First-principles data

Q: What does HSE06 give for the cubic Rb2SnCl6 (111) surface [Fm-3m] (terminated by RbCl3 over Sn, from the bulk band edges)?
A: The conduction band minimum below the vacuum level is 3.95 eV.

Q: What does r²SCAN+rVV10 with HSE06 band edges give for a zirconium-on-lanthanum substitution (Zr_{La}) in rhombohedral LaMg3Bi3 [R-3] (growth conditions giving the lowest defect formation energy) (remark: further charges may be stable)?
A: The formation energy for E_F in the middle of the band gap is 1.28 eV.

Q: What does HSE06 give for a vacancy on the tellurium sublattice (V_{Te}) in cubic ordered ZnTe0.25Se0.75 [P-43m] (remark: further charges may be stable)?
A: The charge-state transition level (0/2+) referenced to the VBM is 1.12 eV, the charge-state transition level (0/2+) under the CBM is 1.00 eV, the charge-state transition level (2-/0) referenced to the VBM is 2.08 eV and the charge-state transition level (2-/0) under the CBM is 0.05 eV.

Task: estimate the r²SCAN result for a self-trapped hole in α-CdP2 (remark: no self-trapped carrier was found).
Answer: energy gain of the trapped state over the delocalized state 0.00 eV

Q: What does r²SCAN with HSE06 band edges give for a chlorine-on-carbon substitution (Cl_{C}) in 4H-SiC (2b position, (x, y, z) = (1/3, 2/3, 0.44), growth chemical potentials giving the defect its lowest E_form)?
A: The E_f(q = +3, E_F = E_VBM) is 1.33 eV.

Task: estimate the r²SCAN+rVV10 result for C16H17CuNO4S [P-1].
Answer: energy above the convex hull 182 meV/atom, E_coh per atom 4.90 eV/atom and mass density 1.63 g cm⁻³

Task: estimate the r²SCAN+rVV10 result for rhombohedral YBiSe3 [R3m].
Answer: average volume per atom 28.6 Å³/atom

Task: estimate the HSE06 result for the (0001) surface of TlPrTe2 [R-3m] (ending in half a plane of Tl over Te, from the bulk band edges) (remark: 4f levels left out).
Answer: valence band maximum below the vacuum level 3.66 eV

Q: What does r²SCAN give for the orthorhombic CaCu2O4 (010) surface [Pmna] (terminated by half a plane of O over Cu)?
A: The specific surface energy is 0.79 J/m².

Q: What does DD-RSH-CAM give for a vacancy on the chlorine sublattice (V_{Cl}) in Suzuki-type Na6CdCl8 (site multiplicity 24, Wyckoff letter e, coordinates 0.24 0 0)?
A: The charge-state transition level (0/+) referenced to the VBM is 5.85 eV, the charge-state transition level (0/+) under the CBM is 2.25 eV, the charge-state transition level (-/0) referenced to the VBM is 5.87 eV and the charge-state transition level (-/0) under the CBM is 2.23 eV.

Task: estimate the HSE06 result for the manganese-boron pair (Mn_{i}–B_{Si}) in Si.
Answer: complex binding energy (isolated defects minus complex) for (B_{Si}–Mn_{i})• from B_{Si}′ + Mn_{i}•• 0.99 eV and complex binding energy (isolated defects minus complex) for (B_{Si}–Mn_{i})× from B_{Si}′ + Mn_{i}• 0.61 eV

Q: What does HSE06 give for the triclinic KSb2Se4 (011) surface [P-1] (terminated by Se over Se and K, from the bulk band edges)?
A: The conduction band minimum below the vacuum level is 3.30 eV.

Q: What does HSE06 give for Ga on Nb's site in GaNbO4 [C2/m]?
A: The charge-state transition level (2-/-) referenced to the VBM is 2.41 eV and the charge-state transition level (2-/-) under the CBM is 2.71 eV.

Task: estimate the r²SCAN result for the orthorhombic Y5Mg13Cu5 (021) surface [Cmcm] (terminated by Mg over Mg, Mg (out of YMg2Cu), Mg, Cu, Mg, YMg, YMgCu (out of YMg2Cu) and Mg).
Answer: work function Φ 3.36 eV

Q: What does r²SCAN with HSE06 band edges give for tetragonal Li8N2Te [I41md]?
A: The n-type Fermi-level limit below the conduction band edge is 1.29 eV.

Task: estimate the r²SCAN with HSE06 band edges result for a nitrogen-on-sulfur substitution (N_{S}) in orthorhombic NaLaGa4S8 [Fddd] (lattice site 32h, frac. coords 0.0 0.34 0.5, in the growth limit where the defect forms most readily).
Answer: formation energy for E_F in the middle of the band gap 1.96 eV

Task: estimate the HSE06 result for the triclinic Nb2S9 (01-1) surface [P-1] (terminated by 3 S over S, from the bulk band edges).
Answer: conduction band minimum below the vacuum level 3.52 eV

Task: estimate the HSE06 result for the vacancy-nitrogen pair (V_{Zn}–N_{O}) in monoclinic InGaZnO4 [P2/m] (ordered alloy structure) (remark: the host may rearrange around N_O–v_Zn(0); N_O–v_Zn can rearrange into a lower defect).
Answer: metastable charge-state transition level (-/0) referenced to the VBM 2.96 eV and metastable charge-state transition level (-/0) under the CBM 0.02 eV

Task: estimate the HSE06 result for sulfur on the zinc site (S_{Zn}) in tetragonal ordered ZnSe0.2S0.8 [I-4m2] (site multiplicity 4, Wyckoff letter e, coordinates 0 0 0.2).
Answer: charge-state transition level (+/2+) referenced to the VBM 0.03 eV, charge-state transition level (+/2+) under the CBM 3.02 eV, charge-state transition level (0/+) referenced to the VBM 0.54 eV, charge-state transition level (0/+) under the CBM 2.50 eV, charge-state transition level (-/0) referenced to the VBM 1.99 eV and charge-state transition level (-/0) under the CBM 1.06 eV

Q: What does r²SCAN with HSE06 band edges give for a potassium-on-barium substitution (K_{Ba}) in rhombohedral Ba3SrZn2W2O12 [R3m] (Wyckoff site 3a, x = 0, y = 0, z = 0.25)?
A: The unpaired electron number in the q = +1 state is 0.00, the unpaired electron number in the q = 0 state is 1 and the unpaired electron number in the q = -1 state is 0.00.

Task: estimate the HSE06 result for antimony hopping between interstitial positions in rutile TiO2 (q = +5) (remark: r2SCAN's barrier changed by -0.58 eV from the smaller supercell to the larger, so it may not be converged in the cell's size).
Answer: migration barrier within the (0 0 1) plane 1.55 eV

Q: What does r²SCAN with HSE06 band edges give for iron in an interstitial position (Fe_{i}) in α-AlF3 [R-3c]?
A: The charge-state transition level (3-/-) referenced to the VBM is 10.40 eV and the charge-state transition level (3-/-) under the CBM is 0.11 eV.

Q: What does r²SCAN+rVV10 give for VOF3 [Cmc21]?
A: The ΔE_f is -2.88 eV/atom.

Task: estimate the r²SCAN result for the cubic CaTiF6 (111) surface [Fm-3m] (terminated by half a plane of Ca over 3 F).
Answer: specific surface energy 0.42 J/m²